Computed values

DD-r²SCANH gives Li7TaO6 (space group #146) (-0.5% biaxial strain in the (10-10) plane) a theoretical bandgap of 7.59 eV.
HSEsol gives NbWAgCu (space group #25) a mean density of states in a window of roughly ±0.2 eV centred on E_F of 0.506 states/eV per atom and a Fermi-surface average of v_F of 5.320 10⁵ m/s.
HSEsol gives GeSiCSn (space group #24) (+1% uniaxial strain along [010]) a theoretical smallest direct gap of 1.392 eV.
DFT (r2SCAN) predicts that NpIr2Ge2 (space group #139) has a net spin moment of 0.84 μB/atom.
PBE0 predicts that AlBiO3 (space group #12) (+2% biaxial strain in the (001) plane) has a theoretical smallest direct gap of 4.889 eV and a 50th-percentile optical transition energy of 8.636 eV.
SevenNet-0 (machine-learned potential) gives Mg2Zn3Se3Te2 (space group #160) a softest optical mode frequency at q = 0 (negative if unstable) of 30.50 1/cm.
DFT (r2SCAN) predicts that In3AlSb4 (space group Cm) has a mean atomic volume of 33.7 Å³/atom.
PET-OMat-S (machine-learned potential) predicts that CdSc2SnO6 (space group #146) (-0.5% uniaxial strain along [0001]) has a mean atomic volume of 12.7 Å³/atom.
rVV10 predicts that IrF2I2 (space group #65) (remark: doubtful: it relaxed to a cell whose proportions differ from the given one's by over 8%) has a mean density of states in a window of roughly ±0.4 eV centred on E_F of 0.325 states/eV per atom, a polycrystalline shear modulus in the Voigt-Reuss-Hill approximation of 24.00 GPa, an E_Hill of 60.63 GPa, an ω_max(Γ) of the simulation cell of 484.4 1/cm and a ν (Hill average) of 0.263.
BLYP predicts that HfTe (space group I41md) has a mean atomic volume of 25.2 Å³/atom.
DFT (PBEsol) predicts that TaWNb2Si4Sb4 (space group #107) (remark: without LO-TO splitting) has a maximum zone-center phonon frequency (no LO-TO splitting) of 405 1/cm.
MS-PBEl predicts that CsKBi3 (space group #69) has a mean density of states in a window of roughly ±0.2 eV centred on E_F of 0.268 states/eV per atom.